Calculated properties

At the r²SCAN+rVV10 level, the reaction [CH3O3S]* + HfCp(NMe2)3 → NMe2* + [CH3O3S]Hf(C5H5)(NMe2)2 (HfCp(NMe2)3 = (cyclopentadienyl)tris(dimethylamido)hafnium) at a full inhibitor layer of methanesulfonic acid (bound by MeSO3H + OH* → CH3SO3* + H2O; 3.4 per nm²), less one molecule per cell, on a-SiO$_2$ (4.1 OH/nm²) (slab cell with a surface area of 1.45 nm²) (remark: one patch of a glass that a learned potential made; the slab has a lower form) shows a Bader atomic charge of the Si atom taking part in the reaction, at the transition state of 3.25 e, a Bader atomic charge of the O atom taking part in the reaction, at the transition state of -1.44 e, a Bader atomic charge of the Hf atom taking part in the reaction, at the transition state of 2.42 e and a Bader atomic charge of the N atom taking part in the reaction, at the transition state of -1.46 e.

According to r²SCAN+rVV10, the reaction [CHO2]* + Hf(NMe2)4 → NMe2* + [CHO2]Hf(NMe2)3 (Hf(NMe2)4 = tetrakis(dimethylamido)hafnium) at a full inhibitor layer of HCOOH (bound by HCOOH + NH2* → CHO2* + NH3; 4.3 per nm²) on amorphous Si3N4 with 4.3 NH2 and 4.3 NH per nm² (1.16 nm² cell) (remark: an unconfirmed saddle; one patch of a glass that a learned potential made; other bonds change too; the slab has a lower form) has a Bader atomic charge of the Si atom taking part in the reaction, at the transition state of 3.11 e, a Bader atomic charge of the O atom taking part in the reaction, at the transition state of -1.33 e, a Bader atomic charge of the Hf atom taking part in the reaction, at the transition state of 2.48 e and a Bader atomic charge of the N atom taking part in the reaction, at the transition state of -1.60 e.